First-principles data

Si(100)-(2×1), with one H on each dimer atom, etch step (*Ge)2(*GeH)SiF + HF(g) → (*Ge)2SiF2 + *GeH2 (HF breaking the Si-Ge dimer bond; Ge in place of three of the site's Si neighbours), 1.18 nm² cell; transition-state theory on rev-vdW-DF2//r²SCAN+rVV10 (remark: r2SCAN+rVV10 missed its lab check on barriers); log10(rate/s⁻¹) per free site, from the gas at 1 Torr and 25 °C -12.9; log10(rate/s⁻¹) per free site, from the gas at 1 Torr and 250 °C -6.0; log10(rate/s⁻¹) per free site, from the gas at 1 Torr and 600 °C -2.2; log10(k/s⁻¹) from the adsorbed state at 25 °C -7.4; log10(k/s⁻¹) from the adsorbed state at 250 °C 1.1
SiO₂(101) surface in the α-cristobalite phase with a silanol number of 4.9 OH/nm² (single silanols), etch step (*O)3SiCl + H2O(g) → (*O)3Si(OH) + HCl(g) (H2O replacing Cl), 1.63 nm² slab model; transition-state theory on HSE06-D3(BJ)//r²SCAN+rVV10 with a ωB97M-V cluster correction (remark: r2SCAN+rVV10 missed its lab check on barriers; a higher saddle may lie on the way); log10(r/s⁻¹) for barrier crossing per vacant site from the gas at 1 Torr and 250 °C -2.5; log10(r/s⁻¹) for barrier crossing per vacant site from the gas at 1 Torr and 600 °C -0.8; log10(k/s⁻¹) for barrier crossing from the adsorbed state at 25 °C -6.1; log10(k/s⁻¹) for barrier crossing from the adsorbed state at 250 °C 1.7; log10(k/s⁻¹) for barrier crossing from the adsorbed state at 600 °C 5.8